TaMo3 (Fm-3m); the Boltzmann equation for a metal (r2SCAN, scaled by Ziman's formula, with PBEsol's spin-orbit correction); electron-phonon resistivity at 77 K in the Ziman approximation 0.69 micro-ohm cm
TiGaGe (Cmcm); isotropic Eliashberg theory in r2SCAN; isotropic Eliashberg T$_c$ (r2SCAN) 0.4 K
orthorhombic HfZr$_2$Ir$_3$ (Immm); r2SCAN; total magnetic moment per atom 0.00 μB/atom
Mo3Te4 (R-3), (01-12) surface; r2SCAN; work function Φ 5.22 eV
orthorhombic Mg$_{14}$FeVO$_{16}$ (Pmmm); r2SCAN+U; E$_{form}$ -2.88 eV per atom
wolframite-type MnMoO4 (P2/c), temperature: 300; Boltzmann equation in PET-OMat, on a structure that the potential relaxed and DFT didn't; avg. phonon linewidth/frequency (300 K, BTE, ML potential) 2.70 %; relative weight of the Wigner coherence term in κ$_{lat}$ at room temperature (BTE with an ML interatomic potential) 9.00 %; four-phonon scattering fraction for heat-carrying phonons at room temperature (BTE, MLIP) 5.0 %; phonon mean free path at which the normalized cumulative κ$_L$ reaches 0.5 (BTE with an MLFF, T = 300 K) 10.2 nm
orthorhombic Ti$_8$Al (Cmcm); r2SCAN; ρ 4.45 g/cc; decomposition energy (negative if stable) 24 meV/atom; E$_{coh}$ per atom 4.67 eV per atom; density of states at the Fermi level 0.83 per eV per atom
monoclinic Mg$_2$Ag$_5$Cd$_5$ (C2/m); r2SCAN; calculated E$_{gap}$ 0.00 eV
rhombohedral Zr$_6$AlO (R$\bar{3}$), (0001) surface plane; r2SCAN; surface energy γ 1.63 J/m^2
antiperovskite Mg$_3$AsN (Pm$\bar{3}$m); r2SCAN; ion-clamped dielectric constant (r²SCAN) 8.59
tetragonal CsReO$_4$ (I4$_1$/amd); r2SCAN; average volume per atom 21.5 Å^3/atom
monoclinic Zn$_2$As$_2$O$_7$ (C2/m); HSE06; calculated E$_{gap}$ 4.16 eV
ScHBr2 (P63/mmc); Boltzmann equation in r2SCAN+rVV10; fraction of the phonon thermal conductivity carried by interband tunneling at room temperature (r2SCAN BTE) 1.00 %; κ$_L$ anisotropy (max/min) at room temperature from the r²SCAN phonon BTE 13.48; lattice thermal conductivity along the least conductive direction at room temperature (dispersion-corrected r2SCAN) 1.15 W/mK; mean phonon Γ/ω (r2SCAN+vdW, 300 K) 1.6 %; lattice thermal conductivity (κ$_{xx}$ + κ$_{yy}$ + κ$_{zz}$)/3 at room temperature (r2SCAN, BTE) 10.70 W/mK
chalcopyrite ZnSiAs2 (I-42d); r2SCAN; maximum directional lattice thermal conductivity at room temperature from the Boltzmann transport equation with r2SCAN 22.53 W/mK
orthorhombic Hf$_2$NbIn (Cmcm), (010) surface plane; r2SCAN; work function Φ 4.59 eV
orthorhombic Li$_2$Tl$_2$GeTe$_4$ (Fmm2); a model fitted to full electron-phonon transport (PBEsol, on bands fitted to HSE06's, with spin-orbit coupling); maximum n-type power factor (direction-averaged, from a model fitted to full matrix elements) 3.3 μW/(cm K²)